r2SCAN with spin–orbit coupling gives conduction electrons in ordered Mg$_{0.5}$Zn$_{0.5}$SiAs$_{2}$ in No. 82 a maximum PF/τ at 300 K of 14 ×10¹⁰ W/(m K² s), a maximum PF/τ at 600 K of 44 ×10¹⁰ W/(m K² s) and a maximum PF/τ at 900 K of 82 ×10¹⁰ W/(m K² s).